Simulation summary

1. SiFI3 on Si/Ti-terminated Ti5Si3(0001): optB88-vdW//rev-vdW-DF2 (remark: the same calculation in rev-vdW-DF2 missed its lab check on binding energies; some starts fell apart, so it may be short-lived) Gibbs free energy change on adsorption (harmonic) at 200 °C and 10 Pa -0.76 eV, Gibbs free energy change on adsorption (harmonic) at 300 °C and 10 Pa -0.52 eV, Gibbs free energy change on adsorption (harmonic) at 400 °C and 10 Pa -0.27 eV
2. amorphous SiO2 surface bearing 4.1 OH groups per nm², reaction [C2F3O2]* + Mo(CO)6 → [C2F3O2]Mo(CO)5* + CO at a full inhibitor layer of CF3COOH (bound by CF3COOH + OH* → C2O2F3* + H2O; 3.4 per nm²), 1.45 nm² cell: r2SCAN+rVV10 (remark: an unconfirmed saddle; one patch of a glass that a learned potential made; the slab has a lower form) QTAIM charge of the reacting O atom at the transition state -1.21 e, QTAIM charge of the reacting Mo atom at the transition state 1.45 e, QTAIM charge of the reacting C atom at the transition state 1.18 e
3. (0001)-oriented wurtzite GaN between shorted (111)-oriented nickel electrodes, 8 cation planes thick, fcc Ni strained to fit the film, abrupt single-domain model: RPBE on r2SCAN+rVV10 geometries (remark: the same calculation in r2SCAN+rVV10 missed its lab check; includes any change in the interface's bonding) change in electron Schottky barrier height on polarization reversal (P away from minus toward the electrode) -0.51 eV
4. 2H-MoS2 in P6_3/mmc, No. 194, Hf_Mo, with the pure elements as reservoirs: HSE06 (remark: a hybrid suits this metal reservoir poorly; not checked against measurements) formation energy with the Fermi level at midgap -1.05 eV, defect charge state q (EF at midgap) -1 e, defect formation energy ΔHD,q (q = 0, EF = EV) -0.55 eV, defect formation energy ΔHD,q (q = -1, EF = EV) -0.33 eV, defect formation energy ΔHD,q (q = -2, EF = EV) 0.40 eV
5. a-InGaO (In:Ga = 1:1), O atom (bonded to 2 In and 1 Ga; 2.92 Å from the defect) at an O vacancy holding one H (charge -1; as H on metal; the missing O was bonded to 3 In; nearest metals In at 1.7 Å, In at 1.9 Å, In at 2.4 Å, Ga at 3.4 Å and In at 3.4 Å): LAK on r2SCAN geometries (remark: such values missed their lab check; a learned potential made the glass; metals trap two of the electrons, and in HSE06 such forms are almost never as stable as charge +1; the sign means little, as η is near 1) ¹⁷O NMR quadrupolar coupling parameter C_Q -4.82 MHz
6. low-density amorphous structure of InGaZnO4 at 5.24 grams per cubic centimetre, In atom (with a share of the trapped electrons; neighbours O at 2.12, 2.16 and 2.28 Å; nearest metal Zn at 2.60 Å; 1.79 Å from the defect) at an O vacancy (charge 0; the missing O was bonded to 1 In and 2 Zn; nearest metals Zn at 1.6 Å, In at 1.8 Å, Zn at 2.1 Å, Zn at 3.8 Å and In at 4.0 Å): r2SCAN (remark: a learned potential made the glass) defect-induced increase in the s-electron population of the atom's sphere 0.19
7. a-InGaO (In:Ga = 1:5), H atom (neighbours Ga at 2.13 Å (which has 4 O), Ga at 2.17 Å (4 O); nearest O at 1.93 and 2.25 Å) with the most spin in its sphere at interstitial H (charge 0; as H on metal; nearest metals Ga at 2.1 Å, Ga at 2.2 Å, Ga at 2.9 Å, Ga at 2.9 Å and In at 3.1 Å): r2SCAN (remark: a learned potential made the glass; the structure isn't a minimum in HSE06; this form is never the stable one in HSE06) s-like net spin within the atom's PAW radius 0.288 electrons
8. CH2CCHCCH2* dissociation to CH2CCHCCH* + H* on the NiAl(110) surface exposing both Al and Ni: harmonic transition-state theory on r2SCAN+rVV10//rev-vdW-DF2 (remark: the same calculation in rev-vdW-DF2 missed its lab check on barriers) log10 kf(200 °C) in s⁻¹ 3.0, log10 kf(300 °C) in s⁻¹ 4.8, log10 kf(400 °C) in s⁻¹ 6.0, log10 of the reverse rate constant in s⁻¹ at 300 °C, per site at unit coverages 4.6
9. polar orthorhombic (Pca21) ZrO2 with Ce on 6.25% of the cation sites, (111) film at 0% biaxial strain, one quasi-random Zr30Ce2O64 cell, single domain, axis 1 the long one and 3 along the polarization as counted from fluorite: PBEsol (remark: not checked against measurements) e33 -1.61 C/m², e31 -1.49 C/m², e32 -1.77 C/m², e15 -0.21 C/m², e24 0.78 C/m²
10. CH3NH(a) → CH3N(a) + H(a) on the W(110) facet: r2SCAN+rVV10//rev-vdW-DF2 (remark: not checked against measurements) energy change of the surface reaction, each species adsorbed on its own -1.27 eV
11. HF-treated TiO2 anatase (101) (bare before treatment, 3.4 HF/nm² adsorbed), 1.16 nm² cell: r2SCAN+rVV10 (remark: a rebuilt layer, which a real surface needn't reach; from a provisional projection) mean ICOHP of the intact Ti–O back bonds before modification, for surface Ti bonded to 1 F of the added atoms -4.44 eV, final-state average ICOHP of the unbroken back bonds to O of surface Ti atoms having 1 added F neighbours -4.03 eV
12. H/Si(100)-(2×1) at one H per dimer atom, reaction Si-H* + MoO2Cl2 → Si-MoO2Cl* + HCl (with one of its O inserted into a bond of the surface), 1.18 nm² cell: HSE06-D3(BJ)//r2SCAN+rVV10 (remark: not checked against measurements; a structure isn't fully relaxed; other bonds change too) E(separated products) − E(separated reactants) 0.13 eV, byproduct desorption energy, E_des 0.54 eV
13. AlN(10-10) surface with every top-layer Al capped by one NH2 and every top-layer N capped by one H, reaction N-H* + N-AlMeCl* → (N)2AlCl* + CH4 (later ligand exchange; following N-H* + AlMe2Cl → N-AlMeCl* + CH4; the grafted Al is bonded to one N and one NH2 of the surface), 0.93 nm² cell: HSE06-D3(BJ)//r2SCAN+rVV10 (remark: not checked against measurements) energy change of reaction to the separated products at the most favorable site identified 0.60 eV
14. hydroxylated m-HfO2(001) with 7.6 bridging OH groups per nm², reaction O-H* + Hf(NMe2)4 → O-Hf(NMe2)3* + HNMe2 (first ligand exchange), 1.06 nm² cell: ωB97M-V//r2SCAN+rVV10 (remark: r2SCAN+rVV10 missed its lab check on barriers; a barrierless path may exist; a lower path may exist) overall reaction barrier, maximum energy rise from any state to a subsequent state, including product desorption 0.31 eV
15. elementary step COH* → CO* + H* over the silicon-terminated (021) facet of C49-phase TiSi2 (axis convention a < c < b): harmonic transition-state theory on r2SCAN+rVV10//rev-vdW-DF2 (remark: the same calculation in rev-vdW-DF2 missed its lab check on barriers) log10 kf(200 °C) in s⁻¹ 5.5, log10 kf(300 °C) in s⁻¹ 6.7, log10 kf(400 °C) in s⁻¹ 7.5, log10 of the reverse rate constant in s⁻¹ at 300 °C, per site at unit coverages 0.2
16. amorphous Si3N4 surface with 4.3 NH2 nm⁻² and 4.3 NH nm⁻², reaction [C2H3O2]* + MoO2(acac)2 → acac* + [C2H3O2]MoO2(acac) (MoO2(acac)2 = bis(acetylacetonato)dioxomolybdenum) at a full inhibitor layer of acetic acid (bound by AcOH + NH2* → C2H3O2* + NH3; 4.3 per nm²), 1.16 nm² cell: ωB97M-V//r2SCAN+rVV10 (remark: not checked against measurements; its edge-sharing tetrahedra may be unusually reactive; one patch of a glass that a learned potential made; the slab has a lower form) E(adsorbed products) − E(separated reactants) 1.07 eV, E(separated products) − E(separated reactants) 0.72 eV
17. a-InZnO (In:Zn = 1:1), Zn atom (bonded to 4 O at 1.94 to 2.07 Å), defect-free, quenched sample 4: r2SCAN (remark: such values missed their lab check; a learned potential made the glass) QCC C_Q for Zn-67 13.0 MHz, electric-field-gradient (EFG) asymmetry η 0.51
18. wurtzite AlN with Ca on 4.17% of the cation sites and O on 4.17% of the anion sites, stress-free, one quasi-random Al46Ca2N46O2 cell: r2SCAN+rVV10 O effective coordination number 3.4, average bond length of O 1.897 Å
19. gas-phase reaction B(iPr)3 → B(iPr)2 + iPr: PBE0-D3(BJ) length of the B-C bond to the dissociating ligand before dissociation 1.580 Å, total Mayer-Wiberg bond order to the leaving ligand 0.97, relaxed force constant of the breaking bond 348 N/m, Bader charge of the leaving ligand in the reactant -0.65 e, electronic dissociation energy to unrelaxed fragments 450 kJ mol⁻¹
20. the aqueous cleavage of the Si-F bond of SiH2(SiH3)-F (a cluster model of silicon after a halogen's etch) by OH⁻, 3 further explicit waters, etchant at 1 mol/L, associative path: LC-ωPBE-D3(BJ)/SMD//B3LYP-D4 (remark: this method missed its lab check; rough, as its top isn't a saddle) Δ‡G at 25 °C (greatest increase from the reactants or any preceding local minimum) 36.7 kJ mol⁻¹, decadic logarithm of the Eyring–Polanyi rate per bond in s⁻¹ at 25 °C with etchant at 1 mol dm⁻³ 6.4
21. hexagonal ZnO (P63mc) in which Sn substitutes for 1.39% of the Zn (dopant concentration 5.9×10²⁰ cm⁻³), periodic array of neutral dopants, at the undoped r2SCAN lattice, no spin-orbit coupling: LAK on r2SCAN geometries (remark: not checked against measurements; its carriers are neither clearly free nor bound) VBM energy of the doped crystal relative to the pristine VBM, after alignment at the host cores -0.015 eV, unfolded weight at the valence band edge Ev 98 %, VBM weight on Sn 0.0 %
22. the aqueous half-reaction [FeCl4]⁻ + e⁻ ⇌ [FeCl4]²⁻: PBE0-D3(BJ)/SMD//B3LYP-D4 with no outer waters and a literature proton hydration energy (remark: the same calculation in ωB97M-V/SMD missed its lab check; the method's mean absolute error on like measurements is 0.38 V) E°_red (vs. SHE) 0.27 V
23. gas-phase reaction SiI(OMe)3 → Si(OMe)3 + I: ωB97M-V//PBE0-D3(BJ) BDE_298 346.2 kJ mol⁻¹, ΔG (298 K, 1 bar) 302 kJ mol⁻¹, ΔG (500 K, 1 bar) 273 kJ mol⁻¹, ΔG (700 K, 1 bar) 244 kJ mol⁻¹
24. reaction Re(O)H(g) → ReO(g) + H(g): CCSD(T)//ωB97X-D3(BJ) (remark: not checked against measurements; some of this molecule's thresholds have a large triples correction; a ground state's spin is unsure; lacks the spin-orbit correction) 0 K bond dissociation energy 3.05 eV
25. a-GaZnO (Ga:Zn = 1:2), O atom (bonded to 4 Zn at 1.92 to 2.05 Å), defect-free, quenched sample 1: HSE06 on r2SCAN geometries (remark: such values missed their lab check; a learned potential made the glass; the sign means little, as η is near 1) ¹⁷O NMR quadrupolar coupling parameter C_Q 2.07 MHz
26. gaseous OsCp2, name: bis(cyclopentadienyl)osmium: binary-encounter-Bethe (BEB) theory on Hartree-Fock orbitals with an ωB97M-V threshold (remark: not checked against measurements; Hartree-Fock's electronic state may differ from DFT's) 8 eV total electron ionisation (EI) cross-section 0.527 Å², 10 eV total electron ionisation (EI) cross-section 1.99 Å², 12 eV total electron ionisation (EI) cross-section 4.09 Å², 15 eV total electron ionisation (EI) cross-section 7.19 Å², 20 eV total electron ionisation (EI) cross-section 13.0 Å², 30 eV total electron ionisation (EI) cross-section 21.4 Å²
27. reaction AlH2(Cp)* → AlH(Cp)* + H* on Al-terminated Al3Ta(110): RPBE//rev-vdW-DF2 (remark: this method puts whole depositions too far uphill) energy change of the surface reaction, each species adsorbed on its own 0.71 eV
28. hydrogenated amorphous silicon carbonitride (SiCN:H) with 21% H (modelled as Si46N32C26H28), reaction Si-H + H2O → Si-OH + H2 of one molecule with one Si-H bond, at one 1.49 Å bond picked for a low transition state and for a low product, with the attacked Si bonded to 1 H and 3 N, and the leaving H to 1 Si: r2SCAN+rVV10 (remark: the glass is a bond-switching model; this glass's gap and easiest reactions may be those of defects) zero-point energy correction to the pre-reaction complex energy (relative to the free gas and the empty glass) 0.08 eV, zero-point energy (ZPE) contribution to the transition state energy, referenced to the isolated molecule and the empty glass -0.02 eV, zero-point contribution to the reaction energy (referenced to the isolated molecule and the empty glass, by-product in the gas phase) -0.14 eV
29. free-standing SnO2(101) thin film (rutile, P42/mnm, 6 cation layers), with 1 NH3 taken up on each face per 27 Å² cell: r2SCAN on r2SCAN+rVV10 geometries (remark: not checked against measurements; sensitive to the arrangement of H) size of the vacuum-level shift from one face to the other 0.00 eV
30. single Cl-for-Mo substitution 2.4 Å deep in the Si-terminated (10-11) slab of hexagonal MoSi2, Cl relaxes off the site: RPBE on rescaled rev-vdW-DF2 geometries (remark: the same calculation in rev-vdW-DF2 missed its lab check on pure metals; metastable, as a structure with a displaced host atom lies over 1 eV lower; reference state: a host atom moved far off its site) segregation energy ΔE_seg referenced to a like site 4.6 Å beneath the surface (negative values favour this site) 0.11 eV
31. layered La-doped Pca2₁ ZrO2, La on 6.25% of cation sites filling adjacent cation planes ⊥ b in turn, with compensating vacancies on 1.56% of O sites, stress-free, Zr30La2O63 cell, uniform polarization reversal with oxygen crossing the cation planes, through Pbcm: r2SCAN+rVV10 (remark: this method missed its lab check; real films switch at far lower fields) homogeneous-switching coercive field from the path's steepest slope, forward 15.3 MV/cm, backward-switching intrinsic Ec, from the steepest gradient of the energy–polarization path 15.3 MV/cm
32. ZnTe in F-43m, perfect 60° dislocation, Burgers vector 1/2⟨110⟩, line along ⟨110⟩, glide plane (111), core structure: glide set, with a 5/7 ring and a single period, dipole array with cores 21 Å apart: r2SCAN (remark: not checked against measurements; the cell has little or no gap, so it may not be converged; depends a little on where the elastic correction puts the line) average dislocation core energy of the Te-core and Zn-core dislocations, core cutoff radius b 0.344 eV/Å